Calculated properties

1. amorphous InGaZnO4 generated with a cooling rate of 3 K/ps, Ga atom (bonded to 4 O; 3.73 Å from the defect) at interstitial H (charge -1; as a hydroxyl; nearest metals Ga at 2.4 Å, Ga at 2.5 Å, Zn at 2.5 Å, Ga at 2.8 Å and In at 2.8 Å): r²SCAN (remark: such values missed their lab check; a learned potential made the glass; the structure isn't a minimum in HSE06; metals trap two of the electrons, and in HSE06 such forms are almost never as stable as charge +1; includes a lasting rearrangement of the glass) ⁷¹Ga quadrupole coupling C_Q (eQV_zz/h) 10.6 MHz, asymmetry parameter of the nuclear quadrupole interaction 0.46